DFT results

[DFT (r2SCAN)] Sr2Zn3 (space group Cmce), (110) slab, 9.9 Å thin film: mean distance to the closest neighbouring atom = 2.798 angstrom, separation of the film's two opposite outermost atomic planes = 9.320 angstrom, shortest interatomic contact = 2.515 angstrom
[hybrid DFT (HSE06)] half-Heusler TiPtGe, Se substituting for Ti, site fraction 1/8 (remark: doubtful: it includes the strain energy of another functional's geometry): ΔE_sub = 3.40 eV
[DFT (PBEsol)] NiSe (space group P42/mnm), (100) slab, 9.6 Å thin film: work function Φ = 5.29 eV
[hybrid DFT (HSE06)] Fr4TlF5 (space group I4), O substituting for F (5-fold site), site fraction 1/15: unit-cell parameter a = 9.602 angstrom, unit-cell edge length c = 6.236 angstrom, mean dopant–nearest-neighbour distance = 2.124 angstrom, change in average atomic volume = 0.022 %
[PET-MAD-S 1.6 (machine-learned potential)] RuPtP (space group F-43m): lowest zone-centre optic mode frequency (negative when imaginary) = 211.9 cm⁻¹
[DFT (r2SCAN)] B2 CoGa (space group Pm-3m), Cd substituting for Ga, site fraction 1/16: density of states within about 0.4 eV of the Fermi energy = 0.530 states/eV per atom
[AM05] RuRh4Pt4, (100) thin film, thickness ≈ 8 Å, indices referred to the ordered cell: density of states within about 0.2 eV of the Fermi energy = 1.562 states/eV per atom
[DFT (r2SCAN)] Au3TaSe4 (space group P-43m): electron effective mass = 0.19 m_0
[DFT (LDA)] Ba8Te2SeSI4 (space group Immm) (remark: doubtful: it includes the strain energy of another functional's geometry): formation energy = -1.86 eV/atom
[DFT (PBEsol)] V16ON (space group Cmmm): formation energy = -0.45 eV/atom
[DFT (PBEsol)] MnIrCoAl (space group F-43m), (110) surface, 6.2 Å film: density of states within about 0.2 eV of the Fermi energy = 1.008 states/eV per atom, spin polarization near E_F = 10.12 %, maximum site-projected spin moment = 3.293 μB
[r²SCAN+rVV10] Zr3ZnN (space group Cmcm): density of states within about 0.2 eV of the Fermi energy = 0.649 states/eV per atom